Simulation summary

Ba2Ti2PN3 (Imma) | MACE-MPA-0 (machine-learned potential) (remark: doubtful: the cell and its end members may not have kept one structure) | BaTiN2–BaTiP2 mixing energy (P4/nmm endmembers as reference): 83.78 meV per atom